DFT results

NbAl (Cmmm)
functional: r²SCAN+rVV10
density of states within about 0.2 eV of the Fermi level: 0.419 states/eV per atom

LaPd2Sb2 (P4/nmm, #129), (1 0 0) slab, t_film = 6.9 Å
functional: r²SCAN
remark: doubtful
density of states within about 0.2 eV of the Fermi level: 0.473 states/eV per atom

NiAs-type VP (P63/mmc), (10-10) surface, 10.7 Å film
functional: LDA
density of states within about 0.2 eV of the Fermi level: 0.884 states/eV per atom

Al2Mg (P-3m1, #164), (0001) slab, t_film = 21.5 Å
functional: PBEsol
density of states within about 0.2 eV of the Fermi level: 0.430 states/eV per atom

AsCs2PZr (Immm, #71), (0 1 0) slab, t_film = 8.0 Å
functional: PBE
density of states within about 0.2 eV of the Fermi level: 1.048 states/eV per atom

AsNiP (Pca21, #29), (0 1 0) slab, t_film = 16.7 Å
functional: PBEsol
remark: doubtful
density of states within about 0.2 eV of the Fermi level: 0.165 states/eV per atom

SSnTe (P3m1, #156), two-dimensional (2D) nanosheet, 4L
functional: rev-vdW-DF2
density of states within about 0.2 eV of the Fermi level: 0.392 states/eV per atom

TiCoCuAl (P4mm), (110) surface, 9.9 Å film
functional: PW91
density of states within about 0.2 eV of the Fermi level: 0.778 states/eV per atom

lautite (CuAsS) (Pnma), (010) surface, 7.7 Å film
functional: LDA
density of states within about 0.2 eV of the Fermi level: 0.317 states/eV per atom

NTa (P63/mmc, #194)
functional: PBEsol
density of states within about 0.2 eV of the Fermi level: 0.252 states/eV per atom
mean Fermi velocity: 4.913 10⁵ m/s

Nb2SSn (Imm2, #44), (0 1 0) slab, t_film = 3.5 Å
functional: PBEsol
density of states within about 0.2 eV of the Fermi level: 0.961 states/eV per atom

GeNbSb (P4/nmm, #129), (1 0 0) slab, t_film = 3.7 Å
functional: PBE
density of states within about 0.2 eV of the Fermi level: 1.007 states/eV per atom